Crystal	Space group	System	Functional	Remark	Result
CoNiCuAl2	P3m1	-	EAM (force field)	-	volume per atom 14.9 Å³ per atom
Rb2Cu2HfS4	C222	+1.5% uniaxial strain along [001]	LDA+U	-	calculated E_gap 2.29 eV
Al3NAs2	I-4m2	under biaxial strain of +1.5% in the (001) plane	r2SCAN meta-GGA	-	out-of-plane strain normal to (001) -1.775 %
Sb4AlNAs4	I-4	-	MACE-MPA-0 (machine-learned potential)	doubtful: it relaxed to a cell whose proportions differ from the given one's by over 8%	volume per atom 27.2 Å³ per atom
scandium orthoniobate	I4_1/a	-	PET-OMAD-S (machine-learned potential)	-	energy relative to the P2/c phase 25.25 meV/atom
LaYGeSe	R3m	-	r2SCAN meta-GGA	-	cell length a 4.265 angstrom; lattice constant c 21.02 angstrom; ρ 5.708 g/cm^3; average nearest-neighbour interatomic distance 2.968 angstrom
Ag2WSe4	I-42m	-	BEEF-vdW	doubtful: it relaxed to a cell whose proportions differ from the given one's by over 8%	lowest optical phonon frequency at Γ (imaginary shown as negative) 35.29 cm⁻¹
Ca2CuIn	P4/mmm	keeping the Ca2AgIn lattice	LAK	-	density of states N(E) averaged over approximately E_F ± 0.2 eV 0.641 states/eV per atom
TiTaNbRu3	P4mm	-	r2SCAN+rVV10	-	density of states N(E) averaged over approximately E_F ± 0.2 eV 0.723 states/eV per atom
WMoS3Se	P3m1	+2.4% strain applied along the [0001] axis	PBEsol on HSE06 bands with spin–orbit coupling	-	μ_n (directional avg., T = 300 K) 211.5 cm²/Vs; μ_n (∥ stress, 300 K) 0.028 cm²/Vs; electron mobility μ_e at 300 K averaged over directions normal to the stress axis 317.2 cm²/Vs; μ_h (300 K, directional average) 196.4 cm²/Vs; μ_h along the stress axis at 300 K 115.7 cm²/Vs; μ_p (⊥ stress, avg., 300 K) 236.8 cm²/Vs
Na2Ga2OSe3	C2	+0.5% strain applied along the [010] axis	PBEsol+D3	-	calculated E_gap 1.66 eV
Cd4SSe3	Pm	under biaxial strain of +0.8% in the (001) plane	evGW0@r2SCAN	-	calculated lowest direct band-gap energy E_dir 1.448 eV